First-principles data

compound, case, functional, remark, result
gas-phase reaction Ir(cod)Cp → Ir(cod) + Cp, "cod: 1,5-cyclooctadiene", ωB97M-V//PBE0-D3(BJ), not checked against measurements, enthalpy change for the reaction at 298 K 482.2 kJ/mol
gas-phase reaction AsH2(vinyl) → AsH + C2H4, -, r2SCAN-D4//PBE0-D3(BJ), not checked against measurements, ΔH(298 K) of reaction 127.9 kJ/mol